DFT results

At the transition-state theory on r2SCAN+rVV10 level, the reaction Si-Si + H2O → Si-OH + H-Si of one molecule with one Si-Si bond in a-Si:H with 10 at.% H (H12Si108 model) (at one representative 2.35 Å bond, attacked Si coordinated to 4 Si, leaving Si coordinated to 4 Si at 98°, 100° and 102° to that bond) (remark: not checked against measurements; a learned potential made the glass; other bonds change too; some cells of the glass have a lower form; the highest of 3 saddles; no tunnelling or back reaction) shows a log₁₀ of the pseudo-first-order rate constant per bond in s⁻¹, in equilibrium with gas at 1 bar and 400 °C of -9.1 and a log₁₀ of the pseudo-first-order rate constant per bond in s⁻¹, in equilibrium with gas at 1 bar and 900 °C of -2.8.
According to transition-state theory on r2SCAN+rVV10, the reaction Hf-O + NH3 → Hf-NH2 + H-O of one molecule with one Hf-O bond in HfO2 in non-crystalline form (attack at the Hf of one HfO6 unit, on a typical 2.2 Å bond whose leaving O is shared by 4 Hf at 99°, 102° and 105° to it) (remark: not checked against measurements; a learned potential made the glass; other bonds change too; the search is unsure in glasses with a metal; the attacked bond doesn't fully break; no tunnelling or back reaction) has a log₁₀ of the pseudo-first-order rate constant per bond in s⁻¹, in equilibrium with gas at 1 bar and 400 °C of -14.2 and a log₁₀ of the pseudo-first-order rate constant per bond in s⁻¹, in equilibrium with gas at 1 bar and 900 °C of -6.0.
At the transition-state theory on r2SCAN+rVV10 level, the reaction Al-O + H2 → Al-H + H-O of one molecule with one Al-O bond in amorphous Al2O3 (at one 1.83 Å bond picked for a low transition state and for a low product, with the attacked Al bonded to 5 O, and the leaving O to 3 Al at angles of 118° and 148° to the bond) (remark: not checked against measurements; a learned potential made the glass; other bonds change too; the search is unsure in glasses with a metal; includes a lasting rearrangement of the glass; no tunnelling or back reaction) shows a log₁₀ of the pseudo-first-order rate constant per bond in s⁻¹, in equilibrium with gas at 1 bar and 400 °C of 1.7 and a log₁₀ of the pseudo-first-order rate constant per bond in s⁻¹, in equilibrium with gas at 1 bar and 900 °C of 3.6.
According to transition-state theory on r2SCAN+rVV10, the reaction Zr-O + H2 → Zr-H + H-O of one molecule with one Zr-O bond in amorphous ZrO2 (at one 2.16 Å bond picked for a low product, with the attacked Zr bonded to 6 O, and the leaving O to 3 Zr at angles of 101° and 102° to the bond) (remark: not checked against measurements; a learned potential made the glass; other bonds change too; the search is unsure in glasses with a metal; the attacked bond doesn't fully break; includes a lasting rearrangement of the glass; no tunnelling or back reaction) has a log₁₀ of the pseudo-first-order rate constant per bond in s⁻¹, in equilibrium with gas at 1 bar and 400 °C of -3.5 and a log₁₀ of the pseudo-first-order rate constant per bond in s⁻¹, in equilibrium with gas at 1 bar and 900 °C of 0.6.
At the transition-state theory on r2SCAN+rVV10 level, the reaction Si-O + H2 → Si-H + H-O of one molecule with one Si-O bond in BPSG dielectric containing three boron and two phosphorus atoms per 14 silicon atoms (represented by Si28B6P4O75) (local geometry of one site picked for a low-energy final state: 1.62 Å bond from the attacked Si (4 O ligands) to the leaving O (bound to 1 B and 1 Si, 121° apart)) (remark: not checked against measurements; the glass is a bond-switching model; other bonds change too; may be several orders of magnitude too high; includes a lasting rearrangement of the glass; no tunnelling or back reaction) shows a log₁₀ of the pseudo-first-order rate constant per bond in s⁻¹, in equilibrium with gas at 1 bar and 25 °C of -32.9.
At the transition-state theory on r2SCAN+rVV10 level, the reaction B-N + H2O → B-OH + H-N of one molecule with one B-N bond in amorphous SiBCN with 8% H (modelled as Si28B24N54C8H10) (at one 1.45 Å bond picked for a low transition state, with the attacked B bonded to 3 N, and the leaving N to 1 H and 2 B at angles of 104° and 118° to the bond) (remark: not checked against measurements; the glass is a bond-switching model; other bonds change too; this glass's gap and easiest reactions may be those of defects; the attacked bond doesn't fully break; no tunnelling or back reaction) shows a log₁₀ of the pseudo-first-order rate constant per bond in s⁻¹, in equilibrium with gas at 1 bar and 400 °C of 6.9 and a log₁₀ of the pseudo-first-order rate constant per bond in s⁻¹, in equilibrium with gas at 1 bar and 900 °C of 6.1.
According to transition-state theory on r2SCAN+rVV10, the reaction Si-O + H2O → Si-OH + H-O of one molecule with one Si-O bond in amorphous MgSiO3 (at one 1.61 Å bond picked as typical, with the attacked Si bonded to 4 O, and the leaving O to 1 Si and 3 Mg at angles of 82°, 99° and 113° to the bond) (remark: not checked against measurements; a learned potential made the glass; other bonds change too; the search is unsure in glasses with a metal; the attacked bond doesn't fully break; no tunnelling or back reaction) has a log₁₀ of the pseudo-first-order rate constant per bond in s⁻¹, in equilibrium with gas at 1 bar and 400 °C of -6.2 and a log₁₀ of the pseudo-first-order rate constant per bond in s⁻¹, in equilibrium with gas at 1 bar and 900 °C of -1.5.
According to transition-state theory on r2SCAN+rVV10, the reaction Si-O + NH3 → Si-NH2 + H-O of one molecule with one Si-O bond in hydrogen-free silicon oxycarbide glass with 9 atomic percent carbon (simulated as Si42C10O64) (attack at the Si of one SiO3C1 unit, 1.66 Å bond taken as typical, leaving O shared by 2 Si with a bridging angle of 129°) (remark: not checked against measurements; the glass is a bond-switching model; other bonds change too; no tunnelling or back reaction) has a log₁₀ of the pseudo-first-order rate constant per bond in s⁻¹, in equilibrium with gas at 1 bar and 400 °C of -6.5 and a log₁₀ of the pseudo-first-order rate constant per bond in s⁻¹, in equilibrium with gas at 1 bar and 900 °C of -1.8.
At the transition-state theory on r2SCAN+rVV10 level, the reaction Ti-O + H2O → Ti-OH + H-O of one molecule with one Ti-O bond in SrTiO3 in non-crystalline form (at one 1.76 Å bond of the attacked TiO5 unit, selected for low transition-state energy, the leaving O bound to 1 Ti and 2 Sr at 96° and 141° from the bond) (remark: not checked against measurements; a learned potential made the glass; other bonds change too; may be several orders of magnitude too high; the search is unsure in glasses with a metal; the attacked bond doesn't fully break; no tunnelling or back reaction) shows a log₁₀ of the pseudo-first-order rate constant per bond in s⁻¹, in equilibrium with gas at 1 bar and 25 °C of 12.1.
At the transition-state theory on r2SCAN+rVV10 level, the reaction Al-O + H2O → Al-OH + H-O of one molecule with one Al-O bond in amorphous Al2SiO5 (at one 1.81 Å bond picked as typical, with the attacked Al bonded to 4 O, and the leaving O to 3 Al at angles of 110° and 115° to the bond) (remark: not checked against measurements; a learned potential made the glass; other bonds change too; the search is unsure in glasses with a metal; the attacked bond doesn't fully break; no tunnelling or back reaction) shows a log₁₀ of the pseudo-first-order rate constant per bond in s⁻¹, in equilibrium with gas at 1 bar and 400 °C of -7.8 and a log₁₀ of the pseudo-first-order rate constant per bond in s⁻¹, in equilibrium with gas at 1 bar and 900 °C of -2.5.